compound  space group  system  functional  d_NN(As), bulk, q = 0 [Å]  Löwdin atomic charge on As in the bulk (q = 0) [e]  Hirshfeld μ(As), bulk site, charge state 0 [Bohr magnetons]  ΔV_rel (bulk, q = 0) [Å3]
cubic Si  Fd-3m, no. 227  arsenic interstitial at the 90° Shockley partial, Burgers vector 1/6⟨112⟩, line along ⟨110⟩, glide plane (111), core structure: glide set, with the double-period reconstruction, one defect per 15.4 Å of line  r²SCAN  2.26  -0.04  0.35  19.9